Computed values

r²SCAN predicts that TiV2C2 (Immm) has a density of 5.222 g/cm³, a mean distance to the nearest neighbour of 2.033 Å, a lattice constant a of 2.997 Å, a lattice constant b of 4.008 Å, a lattice constant c of 9.202 Å and a mean distance from the Ti site to its 4 nearest neighbours of 2.135 Å.
HSE predicts that Pb4ZnS5 (No. 166) has a density of 7.220 g/cm³, a mean distance to the nearest neighbour of 2.869 Å, a lattice constant a of 4.078 Å, a lattice constant c of 50.52 Å and a mean distance from the Zn site to its 6 nearest neighbours of 2.684 Å.